Formula & Symmetry & System & Functional & Remark & Result & lab value \\
\hline
ordered Hf0.5Ti0.5O2 & I-4m2 & (100) surface plane, 5.9 Å slab & HSE06 hybrid DFT & - & VBM depth below vacuum 7.70 eV & - \\
W2S3Se & P3m1 & neutral Cu interstitial, under +1% of biaxial strain in the (0001) plane, 24-atom cell, from the pure elements & PBE+D3(BJ) & - & formation enthalpy 2.02 eV & - \\
CSi2 & Imma & (110) surface plane, 6.4 Å slab & GGA-PBEsol & - & surface formation energy 1.49 J m⁻² & - \\
GeSb2Se4 & - & neutral Ge-on-Se antisite defect (site 4 of 4) in a sheet, supercell size: 28 atoms, reference: pure elements & vdW-DF2 & doubtful: it includes the strain energy of another functional's geometry & formation enthalpy 1.34 eV & - \\
Li2AgCl3 & Immm & (010) surface plane, 13.1 Å slab & r2SCAN meta-GGA & - & electron affinity χ 2.33 eV & - \\
ScVGe4 & F222 & - & SevenNet-0 (machine-learned potential) & without LO-TO splitting & highest phonon wavenumber at q = 0 (without LO–TO splitting) 275 cm-1 & - \\
Ge5SSeTe3 & Cm & (010) surface plane, 4.1 Å slab & PET-OMAD-S (machine-learned potential) & - & surface formation energy 0.26 J m⁻² & - \\
LiSrIn3P4 & P-43m & In-site Cd, 16.7% Cd substitution & GGA-PBEsol & doubtful & net magnetic moment of the simulation cell (spin only) 0.953 Bohr magnetons & - \\
MgCdZn8Se10 & Pm & - & PBEsol+D3(BJ) & - & hole effective mass (harmonic mean over directions) 0.291 mₑ & - \\
Hf2ZrSTe4Se & Cm & - & rev-vdW-DF2 & - & formation enthalpy -1.06 eV per atom & - \\
ordered Sn0.5Ge0.5 & R-3m & - & GGA-PBE & - & average volume per atom 30.6 Å³ per atom & - \\
TiN & - & (110) surface plane, 7.5 Å slab & GGA-PBEsol & - & work function 2.98 eV & TiN (Fm-3m): work function = 4.7 eV \\
Ta2O5 & - & (010) thin film, ≈13 Å thick, O → Se substitution at the outermost O sites & GGA-PBE & - & average distance from each atom to its closest neighbor 2.123 Å; vertical height h between the lowest and highest atoms 13.83 Å; nearest-neighbour distance from a substitution site to the rest of the slab 2.579 Å & - \\
RbKGa2H8 & Cmmm & - & GGA-PBEsol & - & average volume per atom 12.1 Å³ per atom & - \\
Mg2ZnSi3N6 & P31m & - & HSE06+D3(BJ) & - & computed band gap 2.46 eV & - \\
AgInTe2 & I-42d & (110) surface plane, 9.0 Å slab & HSE06@PBE & - & computed band gap 1.80 eV & bulk AgInTe2 (I-42d): band gap = 1.0 eV (bulk) \\
CdGeCl6 & R3 & sheet, 1 layer & PBE+D3(BJ) & - & VBM depth below vacuum 7.71 eV & - \\
WMoSi4 & Cmmm & neutral W vacancy, 48-atom cell, from the pure elements & DFT-LDA & - & formation enthalpy 3.32 eV & - \\
InGaSSe & Cm & - & HSE06@PBE & - & computed lowest direct band-gap energy E_dir 1.550 eV & - \\
GaS & R3m & sheet, 1 layer & PBE+D3(BJ) & - & energy of cleavage 0.29 J m⁻² & - \\
ordered Mg0.5Zn0.5O & P-6m2 & - & DFT-LDA & - & average volume per atom 10.9 Å³ per atom & - \\
LiF & - & - & r2SCAN meta-GGA & - & formation enthalpy -3.17 eV per atom & formation enthalpy = -146.3 kcal/mol (rock-salt) \\
SiGe3N4O2 & P1 & - & PBE0@PBE & - & computed band gap 5.29 eV & - \\
ordered Sn0.5Si0.5O2 & Pmn21 & (100) surface plane, 4.4 Å slab & PET-MAD-S 1.6 (machine-learned potential) & - & surface formation energy 1.77 J m⁻² & - \\
Zr2SnPtS8 & C2/m & two-dimensional crystal, 2-layer-thick film & PBE+D3(BJ) & - & electron affinity χ 5.24 eV & - \\
hexagonal WC & P-6m2 & W-site Hf, 1 of 18 replaced & GGA-PBEsol & - & length of lattice vector a 2.912 Å; lattice parameter c 2.834 Å; mean dopant-site bond length (CN = 6) 2.265 Å; ΔV/V (per-atom volumes) 1.127 % & - \\
AlN & Fm-3m & neutral O interstitial, 32-atom cell & GLLB-SC & - & computed largest Eg near the Fermi energy 7.385 eV; computed energy gap between occupied and unoccupied states 7.385 eV & undoped AlN (P63mc): band gap = 6.1 eV \\
fcc Pa & - & substitutional La dopant, 1 of 27 replaced & GGA-PBEsol & - & near-Fermi-level density of states (DOS, window half-width ≈ 0.4 eV) 1.903 states/eV per atom & - \\
Ca2AgZn & Amm2 & (010) surface plane, 4.0 Å slab & PET-MAD-S 1.6 (machine-learned potential) & - & surface formation energy 0.72 J m⁻² & - \\
PtZnSn2 & P-3m1 & (11-20) surface plane, 8.8 Å slab & GGA-PBE & - & surface formation energy 0.73 J m⁻² & - \\
Si2GeO6 & C2 & O-site N (site 1 of 3), 4.17% N substitution & GGA-PBE & - & net magnetic moment of the simulation cell (spin only) 1 Bohr magnetons; highest spin magnetic moment among all atomic sites 0.542 Bohr magnetons & - \\
zinc blende Si0.5Ge0.5 & - & (110) surface plane, 3.9 Å slab, dangling bonds saturated with H & DFT-LDA & - & VBM depth below vacuum 5.00 eV & - \\